Calculations on MnFe3CoNi (110) in P4mm, No. 99 (5.2 Å slab) with PBEsol (remark: doubtful: the run may have ended in a false, metastable or unconverged electronic or spin state) yield a magnetization M of 1.9 μ_B/atom. Calculations on Ir6Sn2GeB6 in Fmmm, No. 69 with PBEsol yield an atomic volume of 12 A^3/atom.